At the r²SCAN with semicore states level, an amorphous ternary oxide containing indium and zinc in a mole ratio of 2 to 1 (defect-free) (remark: such values missed their lab check; a learned potential made the glass) shows a maximum mean magnitude of the ⁶⁷Zn nuclear quadrupole coupling constant C_Q over 8 quenched samples of 23.7 MHz and a 1σ of the mean absolute ⁶⁷Zn C_Q over 8 quenched samples of 1.3 MHz.
According to r²SCAN, the 48 Zn atoms in amorphous In-Zn oxide (In:Zn = 1:2) (defect-free, quenched sample 5) (remark: such values missed their lab check; a learned potential made the glass) has a mean absolute ⁶⁷Zn quadrupolar coupling constant C_Q over all sites of 19.3 MHz, a mean absolute ⁶⁷Zn C_Q of the 42 ZnO4 sites of 19.6 MHz and a mean absolute ⁶⁷Zn C_Q of the 6 ZnO5 sites of 17.9 MHz.
At the HSE06 on r²SCAN geometries level, the 12 Zn atoms in amorphous ternary oxide containing gallium and zinc in a mole ratio of 5 to 1 (sample 7, generated by quenching, no defect introduced) (remark: such values missed their lab check; a learned potential made the glass) shows a mean absolute ⁶⁷Zn quadrupolar coupling constant C_Q over all sites of 23.3 MHz, a mean absolute ⁶⁷Zn C_Q of the 8 ZnO4 sites of 22.0 MHz and a mean absolute ⁶⁷Zn C_Q of the 4 ZnO5 sites of 25.9 MHz.
According to HSE06 on r²SCAN geometries, amorphous In-Ga-Zn oxide (In:Ga:Zn = 10:1:1) (defect-free) (remark: such values missed their lab check; a learned potential made the glass) has a maximum mean magnitude of the ⁶⁷Zn nuclear quadrupole coupling constant C_Q over 7 quenched samples of 27.8 MHz, a 1σ of the mean absolute ⁶⁷Zn C_Q over 7 quenched samples of 4.1 MHz, a mean size of the quadrupole coupling C_Q of ⁷¹Ga, mean over 7 quenched samples of 15.2 MHz, a mean size of the quadrupole coupling C_Q of ⁷¹Ga, lowest of 7 quenched samples of 12.3 MHz, a gallium-71 mean absolute C_Q (max of 7 quenched samples) of 17.7 MHz and a 1σ scatter of the mean quadrupole coupling constant magnitude C_Q of ⁷¹Ga over 7 quenched samples of 2.1 MHz.